Simulation summary

AuCuRb2Cl2Br4 in I4/mmm, tetragonal; DSH; calculated widest gap in the density of states around E_F: 2.142 eV; calculated ε(lowest unoccupied) − ε(highest occupied): 1.155 eV